| crystal | functional | remark | result |
|---|---|---|---|
| a-HfO₂/crystalline MoVN₂ interface, with 4.5 O/nm² at the interface | DFT (r2SCAN) | a learned potential made the glass | vacuum work function of the electrode cleaved from the insulator 5.883 eV |
| a-HfSiO₄/crystalline Mo₃Ag interface, with 2 O/nm² at the interface | DFT (r2SCAN) | a learned potential made the glass | vacuum work function of the electrode cleaved from the insulator 4.794 eV; unrelaxed W_sep 1.438 J/m2 |
| a-ZrO₂/largely disordered BaW interface, with 7 O/nm² at the interface | DFT (r2SCAN) | a learned potential made the glass | vacuum work function of the electrode cleaved from the insulator 2.594 eV |
| crystalline W3Mo on amorphous Al2O3 with 2 O/nm² between them | DFT (r2SCAN) | a learned potential made the glass | vacuum work function of the electrode cleaved from the insulator 4.837 eV; unrelaxed W_sep 1.862 J/m2 |